First-principles data

r²SCAN+rVV10 gives the (0001) surface of Co3Si [P63/mmc] (7.8 Å film) a surface energy per unit area of 2.8 J/m^2.
PET-OMAD-S (machine-learned potential) predicts that monoclinic GaAlSeS$_2$ [Cm] has a bulk elastic modulus of 68 GPa.